| Crystal | Symmetry | Method | Incompressibility [GPa] |
|---|---|---|---|
| trigonal Cd2STe | P3m1 | PET-OMat-S+D3(BJ) (machine-learned potential) | 47 |
| cubic CuIrBeLi | F-43m | GGA-PBEsol | 157 |